Q: What does the Bethe-Salpeter equation (on r2SCAN's bands, from HSE06's gap) give for (HF)3(NF3) [P1] (gap: HSE06)?
A: The excitation energy of the lowest bright exciton (using the HSE06 band gap) is 3.82 eV.

Q: What does PBEsol, quasi-harmonic to first order give for LaB2C4 [Cc, no. 9]?
A: The PBEsol coefficient of linear thermal expansion (CLTE) at 300 K, averaged over the three axes is 3.1 ppm/K, the linear thermal expansivity α averaged from 300 K to 1000 K using the PBEsol functional is 4.4 ppm/K, the average Grüneisen parameter at 300 K (PBEsol) is 0.72 and the thermal pressure coefficient αK_T at 300 K (PBEsol) is 1.22 MPa/K.

Task: estimate the DFT (r2SCAN) result for CsWF7 [R3, no. 146] (remark: without LO-TO splitting).
Answer: top zone-centre optical mode 698 cm^-1

Q: What does DFT-PBEsol give for LiLuRh2 [Fm-3m, no. 225] (wavelength: 633, thickness: 10)?
A: The CIELAB chroma C*ab is 2, the flat-surface solar absorptance is 36 %, the visible light transmittance of a film 10 nm thick is 26 %, the energy width of the hyperbolic regime is 0.00 eV, the reflectance difference between polarizations at 633 nm is 0 points and the ⟨σ_abs⟩/V over the 400–700 nm band for a small sphere in H₂O is 19.2 μm² per μm³.

Task: estimate the anisotropic Eliashberg theory in r2SCAN result for D023 TiAl3 [I4/mmm, no. 139].
Answer: anisotropic Eliashberg Tc (r2SCAN) 0.0 K

Q: What does scattering in proportion to the density of states in r2SCAN with spin-orbit coupling give for SrSiH6 [R-3m, no. 166] (temperature: 300, doping: 19)?
A: The S (ne = 10¹⁹ cm⁻³, T = 300 K, τ⁻¹ ∝ DOS) is -138 uV/K and the thermoelectric power for 10¹⁹ holes/cm³ at 300 K in the DOS scattering model is 481 uV/K.

Q: What does DFT (r2SCAN) give for ThRhSi [I4_1md, no. 109]?
A: The net magnetization is 0.00 Bohr magnetons per atom.

Task: estimate the DFT (r2SCAN) result for Na2TiSi4O11 [I4, no. 79].
Answer: compression modulus 56 GPa

Task: estimate the DFT (r2SCAN) result for UBe16C9 [R-3m, no. 166].
Answer: formation energy -0.27 eV atom⁻¹

Q: What does perturbation theory (r2SCAN) give for wurtzite BeO (temperature: 300, bands: hse06, carriers: holes, doping: 19)?
A: The electronic contribution to the dielectric constant as entered in AMSET is 2.9.

Q: What does r2SCAN+rVV10 give for Ba2IrTaO6 [Fm-3m]?
A: The calculated band gap is 1.97 eV.

Task: estimate the DFT-PBEsol result for Au2TlPb2Sn [P-4m2, no. 115].
Answer: formation energy -0.04 eV atom⁻¹

Q: What does DFT-PBEsol give for Zr2AlC MAX phase [P63/mmc]?
A: The ρ_calc is 5.41 g cm⁻³ and the N(EF) is 0.31 per eV per atom.
In the lab, it shows a density of 5.3 g/cm³ (theoretical density from lattice parameters).

Task: estimate the r2SCAN+rVV10 result for Pb2SnF6 [P-1, no. 2].
Answer: formation energy -2.50 eV atom⁻¹

Task: estimate the PBE with independent particles and HSE06's gap, at 589 nm result for Li2Sr2As2Te [R-3m, no. 166] (gap: HSE06, wavelength: 589, thickness: 500) (remark: on HSE06's gap).
Answer: n at 589 nm 3.10 and birefringence (λ = 589 nm) 0.696

Task: estimate the DFT (r2SCAN) result for SrCuSn2Ge [I4mm].
Answer: net magnetization 0.00 Bohr magnetons per atom